1. clean TiN(100) surface, reaction Ru(cymene)(chd) → Ru(cymene)* + chd* (Ru(cymene)(chd) = (1,3-cyclohexadiene)(p-cymene)ruthenium) at a full inhibitor layer of acetic acid (bound by AcOH → C2H3O2* + ½ H2; 5.6 per nm²), less one molecule per cell,, 1.78 nm² cell, gas at 10 Pa: transition-state theory on r²SCAN+rVV10 (remark: not checked against measurements; from a constrained structure, not a true saddle; with estimated vibrations) log10 of the pre-exponential factor for the reaction from the adsorbed state in s⁻¹ at 250 °C 12.6, log10 of the rate constant from the adsorbed state in s⁻¹ at 250 °C -38.8
2. disordered RuO2 layer on Ru(0001), with 3.8 OH per nm² (a model of ruthenium's native oxide), reaction Ru(EtCp)2 → C14H17Ru* + H* (by C-H scission; Ru(EtCp)2 = bis(ethylcyclopentadienyl)ruthenium) at a full inhibitor layer of bis(dimethylamino)dimethylsilane (bound by SiMe2(NMe2)2 + H* → SiC4H12N* + C2H7N; 1.9 per nm²), less one molecule per cell,, 1.57 nm² cell, gas at 10 Pa: transition-state theory on r²SCAN+rVV10 (remark: not checked against measurements; an unconfirmed saddle; its electronic state is in doubt; one patch of a glass that a learned potential made; with estimated vibrations) log10 of the pre-exponential factor for the reaction from the adsorbed state in s⁻¹ at 250 °C 13.5, log10 of the rate constant from the adsorbed state in s⁻¹ at 250 °C 3.9
3. W(110) (clean surface), reaction SiH(NMe2)3 → SiH(NMe2)2* + NMe2* (SiH(NMe2)3 = tris(dimethylamino)silane) at a full inhibitor layer of butanethiol (bound by BuSH → C4H9S* + ½ H2; 6.1 per nm²), 1.48 nm² cell, gas at 10 Pa: transition-state theory on r²SCAN+rVV10 (remark: not checked against measurements; from a constrained structure, not a true saddle; with estimated vibrations) log10 of the pre-exponential factor for the reaction from the adsorbed state in s⁻¹ at 250 °C 10.3, log10 of the rate constant from the adsorbed state in s⁻¹ at 250 °C -80.8
4. a-HfO2 slab with 6.7 surface OH per nm², reaction [C7H5O2]* + Hf(NMe2)4 → NMe2* + [C7H5O2]Hf(NMe2)3* (Hf(NMe2)4 = tetrakis(dimethylamido)hafnium) at a full inhibitor layer of benzoic acid (bound by PhCOOH + OH* → C7H5O2* + H2O; 5.0 per nm²), less one molecule per cell,, 1.19 nm² cell, gas at 10 Pa: transition-state theory on r²SCAN+rVV10 (remark: not checked against measurements; from a constrained structure, not a true saddle; one patch of a glass that a learned potential made; with estimated vibrations) log10 of the pre-exponential factor for the reaction from the adsorbed state in s⁻¹ at 250 °C 7.5, log10 of the rate constant from the adsorbed state in s⁻¹ at 250 °C -27.6
5. Ru(0001) (clean surface), reaction [C6H5S]* + Ru(EtCp)2 → EtCp* + [C6H5S]Ru(EtCp)* (Ru(EtCp)2 = bis(ethylcyclopentadienyl)ruthenium) at a full inhibitor layer of benzenethiol (bound by PhSH → C6H5S* + ½ H2; 1.9 per nm²), 1.57 nm² cell, gas at 10 Pa: transition-state theory on r²SCAN+rVV10 (remark: not checked against measurements; from a constrained structure, not a true saddle; with estimated vibrations) log10 of the pre-exponential factor for the reaction from the adsorbed state in s⁻¹ at 250 °C 12.8, log10 of the rate constant from the adsorbed state in s⁻¹ at 250 °C -20.8
6. amorphous Al2O3 with 7.2 OH/nm², functionalized by O-H* + MoO2Br2 → O-MoO2Br* + HBr, reaction MoO2Br* + H2 → MoHOBr(OH)*, 1.11 nm² cell, gas at 10 Pa: transition-state theory on r²SCAN+rVV10 (remark: not checked against measurements; one patch of a glass that a learned potential made; the slab has a lower form; with estimated vibrations) log10 of the pre-exponential factor for the reaction from the adsorbed state in s⁻¹ at 250 °C 11.0, log10 of the rate constant from the adsorbed state in s⁻¹ at 250 °C -5.2